When a Ge dangling bond (backed by two Si and one Ge) near the interface of SiO2 on relaxed Si0.5Ge0.5(001) (0.9 Å into the Si0.5Ge0.5 from interface 1, total charge 0, reaction: Ge• + HCl → Ge-Cl + H) is calculated with RPBE (remark: one path at one site in one model; an end point may not be fully relaxed; not checked against measurements), the reaction energy ΔE_r with non-interacting reactants and non-interacting products is 1.73 eV.
We ran RPBE on a Ge dangling bond back-bonded to three Ge atoms near the GeO₂/Ge(111) interface (1.0 Å into the Ge from interface 1, total charge 0, reaction: Ge• + H2 → Ge-H + H) (remark: one path at one site in one model; may include a change elsewhere in the stack; not checked against measurements) and found that its reaction energy ΔE_r with non-interacting reactants and non-interacting products is 1.81 eV.
When a Si dangling bond (backed by one Ge, one O and one Si) near the interface of HfO2/SiO2 on Si0.75Ge0.25(001) strained to Si (0.6 Å into the Si0.75Ge0.25 from interface 1, the upper (001) face of Si0.75Ge0.25 against SiO2, total charge 0, reaction: Si• + H2 → Si-H + H) is calculated with r2SCAN (remark: one path at one site in one model; the same calculation in HSE06 missed its lab check), the reaction energy ΔE_r with non-interacting reactants and non-interacting products is 1.13 eV.
We ran r2SCAN+rVV10 on a Ge dangling bond (backed by two Ge and one Si) near the interface of SiO2 on relaxed Si0.25Ge0.75(001) (0.5 Å into the Si0.25Ge0.75 from interface 2, total charge 0, reaction: Ge• + H2 → Ge-H + H) (remark: one path at one site in one model; the same calculation in HSE06 missed its lab check) and found that its reaction energy ΔE_r with non-interacting reactants and non-interacting products is 1.33 eV.
We ran r2SCAN on a near-interface Si dangling bond with three C back-bonds at Al₂O₃/4H-SiC(0001) (0.8 Å into the 4H-SiC from interface 1, the Si face, (0001), of 4H-SiC against Al2O3, total charge 0, reaction: Si• + HCl → Si-Cl + H) (remark: one path at one site in one model; not checked against measurements) and found that its reaction energy ΔE_r with non-interacting reactants and non-interacting products is 0.19 eV.
When a Si dangling bond (backed by two Si and one Ge) near the interface of SiO2 on Si0.75Ge0.25(110) strained to Si (0.8 Å into the Si0.75Ge0.25 from interface 2, total charge 0, reaction: Si• + HF → Si-F + H) is calculated with r2SCAN+rVV10 (remark: one path at one site in one model; not checked against measurements), the reaction energy ΔE_r with non-interacting reactants and non-interacting products is 0.41 eV.